Computed values

Within r2SCAN+U, MoSi2O6 (space group #15) is found to have an electron DOS mass m_de of 7.2 m_e, an effective density of states for electrons at T = 300 K of 4.8e+20 cm^-3, an energy separation to the next conduction band of the same spin of 0.20 eV, a ΔE from CBM to opposite-spin CBM of 1.22 eV, a hole effective mass of 4.7 m_e and a density of states effective mass of holes of 4.2 m_e. Within r2SCAN+rVV10, HgCdS2 (space group R-3m) is found to have an electric field gradient (EFG) V_zz at cadmium nuclei of 2.35 ×10²¹ V/m², a Cd quadrupolar asymmetry parameter η_Q of 0.00, an electric field gradient (EFG) V_zz at sulfur nuclei of 13.5 ×10²¹ V/m², a S quadrupolar asymmetry parameter η_Q of 0.00, a magnitude of e²qQ/h at the S site of 22.6 MHz and a highest S NQR frequency of 11.3 MHz. LaCoF7 (space group P21/c) was studied in r2SCAN+U, where its 11 component of the elastic stiffness tensor in Voigt notation equals 102 GPa, its 12 component of the elastic stiffness tensor in Voigt notation equals 29.9 GPa, its 13 component of the elastic stiffness tensor in Voigt notation equals 47.4 GPa, its 22 component of the elastic stiffness tensor in Voigt notation equals 40.6 GPa, its 23 component of the elastic stiffness tensor in Voigt notation equals 31.6 GPa and its 33 component of the elastic stiffness tensor in Voigt notation equals 81.4 GPa. Au6AgSr2Ge (space group #12) was studied in r²SCAN, where its electric field gradient (EFG) V_zz at germanium nuclei equals -4.22 ×10²¹ V/m², its Ge quadrupolar asymmetry parameter η_Q equals 0.73, its magnitude of e²qQ/h at the Ge site equals 20.0 MHz and its highest Ge NQR frequency equals 3.19 MHz. Within r²SCAN, GdMn2Ge2 (space group I4/mmm) is found to have a reflectance at 450 nm of 45 %, a reflectance at 550 nm of 46 %, a reflectance at 633 nm of 45 % and a reflectance at 650 nm of 45 %. CHCuN7 (space group P212121) was studied in r2SCAN+rVV10, where its E_hull equals 435 meV/atom, its E_coh equals 4.43 eV/atom and its D_calc equals 2.47 g/cc. Within r²SCAN, Fe3Pd4Cu (space group P4/mmm) is found to have a modulus of rigidity of 65.3 GPa, an elastic modulus (E) of 174 GPa, a Poisson ratio of 0.34, a D_calc of 10 g/cc, a bulk modulus of 177 GPa and a universal anisotropy factor A_U of 0.86. Within r²SCAN, Al16Pt7Zr6 (space group #225) is found to have a Re(ε) at 633 nm of 8.3 and an imaginary part of the dielectric constant at a wavelength of 633 nm of 19. Within r2SCAN+rVV10, CuAgCs2Cl4 (space group #70) is found to have an electric field gradient (EFG) V_zz at cesium nuclei of -8.92 ×10²¹ V/m², a Cs quadrupolar asymmetry parameter η_Q of 0.34, a magnitude of e²qQ/h at the Cs site of 0.740 MHz, a highest Cs NQR frequency of 0.157 MHz, an electric field gradient (EFG) V_zz at silver nuclei of 2.83 ×10²¹ V/m² and an Ag quadrupolar asymmetry parameter η_Q of 0.79. Yb2BaSi3O10 (space group #11) was studied in r2SCAN shifted to the HSE06 gap, where its refractive index for 589 nm light polarised parallel to the b-axis equals 1.65, its refractive index (589 nm, nearly ⊥ bc plane) equals 1.66 and its refractive index at 589 nm at 8° to the c axis equals 1.68. C4H12CoN2O6S2 (space group #14) was studied in r2SCAN+rVV10, where its 46 component of the elastic stiffness tensor in Voigt notation equals 4.6 GPa. RbSrAlF6 (space group Imma) was studied in r2SCAN + SOC, where its spin-orbit-induced spin splitting in the valence band equals 0.00 meV, its valence-band spin-splitting constant equals 0.00 eV Å, its conduction-band spin splitting Δ_c equals 0.00 meV and its coefficient α of the linear-in-k spin splitting in the conduction band equals 0.00 eV Å. NiHo4B14 (space group #128) was studied in r²SCAN, where its C_abs/V of a small sphere in water (400–700 nm) equals 20 μm²/μm³ and its C_abs/V of a small sphere in water (700–1350 nm) equals 7.8 μm²/μm³. Within r2SCAN+rVV10 shifted to the HSE06 gap, Pb4Sb6S13 (space group #12) is found to have a static index of refraction (electronic only) of 3.49, an ε_∞ of 12.2, a refractive index at a wavelength of 589 nm of 4.44, a Δn (long-wavelength limit) of 0.553, a birefringence at a wavelength of 589 nm of 1.473 and a direct absorption onset at α = 1 μm⁻¹ of 1.63 eV. DyKRb2F6 (space group #14) was studied in r²SCAN, where its E_form equals -3.59 eV/atom. Within r2SCAN+U+rVV10 shifted to the HSE06 gap, AlCoRbCl6 (space group #5) is found to have a static index of refraction (electronic only) of 1.68, an ε_∞ of 2.81, a refractive index at a wavelength of 589 nm of 1.70, a Δn (long-wavelength limit) of 0.017, a birefringence at a wavelength of 589 nm of 0.019 and an Abbe number V_d of 45. Hf3TaGa2 (space group Fmm2) was studied in r²SCAN, where its imaginary part of the interband dielectric function at 3 eV equals 16 and its imaginary part of the interband dielectric function at 5 eV equals 8.2. Within r²SCAN, Al6Cu6Ti (space group #71) is found to have a product of resistivity and electron mean free path along the least favourable axis of 27.1 ×10⁻¹⁶ Ω m². GaY2Si3 (space group #44) was studied in r²SCAN, where its ħω_p (intraband, unscreened) equals 4.57 eV, its lowest bare plasma energy over all polarisations equals 3.96 eV, its position of the lowest plasmon resonance equals 15.42 eV, its plasmonic quality factor −ε_1/ε_2 at 633 nm equals 0.10, its solar absorptance α_s (opaque) equals 40 % and its fraction of daylight transmitted by a 10-nm-thick film equals 24 %. Within r²SCAN, Cu2RuLa8 (space group #12) is found to have a mean Bader atomic volume of lanthanum of 29.5 Å³, a mean Bader atomic volume of ruthenium of 32.2 Å³ and a mean Bader atomic volume of copper of 29.4 Å³. Rh7Ni2Y3 (space group #166) was studied in r²SCAN, where its bulk elastic modulus equals 176 GPa. LiSmS2 (space group R-3m) was studied in r²SCAN (remark: 4f levels left out), where its calculated energy gap equals 2.17 eV. Within r²SCAN, Au2AgY2 (space group #127) is found to have a width of the hyperbolic frequency range of 0.00 eV and a mean imaginary part of the interband dielectric function from 800 to 2500 nm of 32. Within r²SCAN, ordered Ba1.5Ca0.5TiO4 (space group #164) is found to have a V/N of 16.7 A^3/atom. Sb-121 Mossbauer data on ScYSbTe (space group #160) was studied in r2SCAN+rVV10, where its Sb isomer shift relative to InSb equals 1.50 mm/s, its Sb quadrupole interaction eQV_zz equals -0.99 mm/s, its electric field gradient (EFG) V_zz at antimony nuclei equals 2.25 ×10²¹ V/m² and its Sb quadrupolar asymmetry parameter η_Q equals 0.00. Ba4GeBi4 (space group #137) was studied in r2SCAN+rVV10, where its electronic density of states at the Fermi level N(E_F) equals 0.13 per eV per atom. SnAgLiBr4 (space group #74) was studied in r2SCAN + SOC, where its spin-orbit-induced spin splitting in the valence band equals 0.00 meV, its valence-band spin-splitting constant equals 0.00 eV Å, its conduction-band spin splitting Δ_c equals 0.00 meV and its coefficient α of the linear-in-k spin splitting in the conduction band equals 0.00 eV Å. Within r2SCAN+U, Cr2Y2O7 (space group #12) is found to have a V/N of 14.2 A^3/atom. Within r²SCAN, Cs2KMnC6N6 (space group #14) is found to have an effective electron mass in the b direction of 34 m_e, an electron mass 9° off the c-axis of 36 m_e and an effective mass of conduction electrons along a direction inclined 9° to the reciprocal lattice vector a* of 44 m_e. Ga3PdHf4 (space group #25) was studied in r²SCAN, where its lightness (L*) equals 74, its color coordinate a* equals 3, its colour coordinate b* equals 7 and its CIELAB chroma C* equals 8. Ta14WIr (space group Cmmm) was studied in r²SCAN, where its mean Bader atomic volume of tantalum equals 17.0 Å³, its mean Bader atomic volume of tungsten equals 19.5 Å³ and its mean Bader atomic volume of iridium equals 22.6 Å³. Sc2NiPt2 (space group Immm) was studied in r²SCAN, where its shortest Ni–Pt bond length equals 2.51 Å and its shortest Sc–Pt bond length equals 2.71 Å.